BaFe4B4 in P42/n; r2SCAN meta-GGA; mean Bader basin volume (Ba) 21.0 Å³; mean Bader basin volume (Fe) 10.8 Å³; mean Bader basin volume (B) 10.3 Å³
Ba2ZnScSe5 in Cmc21; r²SCAN+rVV10; mean Bader basin volume (Ba) 26.2 Å³; mean Bader basin volume (Zn) 14.4 Å³; mean Bader basin volume (Sc) 11.1 Å³; mean Bader basin volume (Se) 33.9 Å³
Hf3Zr3FeAl2 in P-62m; r2SCAN meta-GGA; mean Bader basin volume (Hf) 18.5 Å³; mean Bader basin volume (Zr) 18.0 Å³; mean Bader basin volume (Fe) 21.2 Å³; mean Bader basin volume (Al) 24.4 Å³
SrCaMgAl in F-43m; r2SCAN meta-GGA; mean Bader basin volume (Sr) 22.2 Å³; mean Bader basin volume (Ca) 17.2 Å³; mean Bader basin volume (Mg) 33.0 Å³; mean Bader basin volume (Al) 49.4 Å³
K2PuS3 in C2/m; r²SCAN+rVV10; mean Bader basin volume (K) 21.0 Å³; mean Bader basin volume (Pu) 19.3 Å³; mean Bader basin volume (S) 33.8 Å³
Ba5SnCl5 in C2/m; r²SCAN+rVV10; mean Bader basin volume (Ba) 31.0 Å³; mean Bader basin volume (Sn) 57.5 Å³; mean Bader basin volume (Cl) 37.4 Å³
CrAs2 (chromium diarsenide) in C2/m; r2SCAN meta-GGA; mean Bader basin volume (Cr) 10.5 Å³; mean Bader basin volume (As) 19.5 Å³
CaFeAl3 in Pm-3m; r2SCAN meta-GGA; mean Bader basin volume (Ca) 14.5 Å³; mean Bader basin volume (Fe) 37.8 Å³; mean Bader basin volume (Al) 13.9 Å³
SrCuNi2F8 in Cmmm; r²SCAN+U; mean Bader basin volume (Sr) 16.4 Å³; mean Bader basin volume (Cu) 9.0 Å³; mean Bader basin volume (Ni) 9.5 Å³; mean Bader basin volume (F) 14.2 Å³
Cu3Mo2O10 in P21/c; r2SCAN meta-GGA; mean Bader basin volume (Cu) 9.2 Å³; mean Bader basin volume (Mo) 11.3 Å³; mean Bader basin volume (O) 15.5 Å³
Ra3UO6 in P21/c; r2SCAN meta-GGA; mean Bader basin volume (Ra) 28.3 Å³; mean Bader basin volume (U) 14.2 Å³; mean Bader basin volume (O) 16.4 Å³
Zr5Fe2Pt in I4/mcm; r2SCAN meta-GGA; mean Bader basin volume (Zr) 16.5 Å³; mean Bader basin volume (Fe) 20.1 Å³; mean Bader basin volume (Pt) 29.7 Å³
NaAu(CN3S2)2·3H2O in P-1; r²SCAN+rVV10; mean Bader basin volume (S) 22.2 Å³
Cs2BaI4 in C2/m; r²SCAN+rVV10; mean Bader basin volume (Cs) 41.5 Å³; mean Bader basin volume (Ba) 29.3 Å³; mean Bader basin volume (I) 59.1 Å³
YMoB4 in Pbam; r2SCAN meta-GGA; mean Bader basin volume (Y) 12.9 Å³; mean Bader basin volume (Mo) 13.3 Å³; mean Bader basin volume (B) 9.3 Å³
ordered Sr0.5Ca0.5CuGa in P-3m1; r2SCAN meta-GGA; mean Bader basin volume (Sr) 20.4 Å³; mean Bader basin volume (Ca) 13.7 Å³; mean Bader basin volume (Cu) 23.1 Å³; mean Bader basin volume (Ga) 25.9 Å³